DFT results

[RPBE//r2SCAN+rVV10] SiO2(101) surface in the α-cristobalite phase with a silanol number of 4.9 OH/nm² (single silanols), etch step (*O)3SiF + MeOH(g) → (*O)2SiF(OCH3) + *OH (MeOH breaking the Si-O back bond), lateral cell size: 1.63 nm² (remark: r2SCAN+rVV10 missed its lab check on barriers; a higher saddle may lie on the way): activation energy from the adsorbed state = 1.93 eV, transition-state energy relative to the separated reactants = 1.59 eV, reverse activation energy = 0.28 eV
[rev-vdW-DF2//r2SCAN+rVV10] Si(100)-(2×1) with H-Si-Si-H surface dimers (one H per dimer atom), reaction Si-H* + Ge2H6 → Si-GeH3* + GeH4, 1.18 nm² periodic slab model (remark: r2SCAN+rVV10 missed its lab check on barriers): activation barrier from the adsorbed state = 2.19 eV, transition-state energy relative to the separated reactants = 1.84 eV